Within r²SCAN, substitutional S in Ge (neutral charge state) (remark: rough, as its electronic state depends on the k-points; sensitive to a small gap between the defect's levels) is found to have a k_stretch(S–Ge) for the nearest Ge of 2.1 eV/Å² and a radial force constant k_r between S and each of the 2nd to 4th closest neighbouring Ge atoms of 0.9 eV/Å².